According to r2SCAN, an O atom (neighbours Ga at 1.94 Å (which has 5 O), Ga at 1.99 Å (5 O), Zn at 2.06 Å (4 O), In at 2.22 Å (6 O); H at 2.24 Å; 2.24 Å from the defect) at interstitial H (charge 0; as H on metal; nearest metals In at 2.0 Å, Ga at 2.1 Å, Ga at 2.7 Å, Ga at 2.7 Å and In at 2.8 Å) in amorphous InGaZnO₄ quenched at 3 K/ps (remark: a learned potential made the glass; the structure isn't a minimum in HSE06; this form is never the stable one in HSE06) has a ¹⁷O Fermi contact term of -16.4 MHz, a ¹⁷O hyperfine tensor eigenvalue closest to zero of -2.0 MHz, a ¹⁷O hyperfine principal value (intermediate in magnitude) of -2.1 MHz and a principal ¹⁷O HFCC (largest in magnitude) of -45.0 MHz.